Computed values

Compound	Space group	Functional	Calculated Eg [eV]
TlRbCl₂F₂	Cmcm	HSE06 hybrid DFT	3.5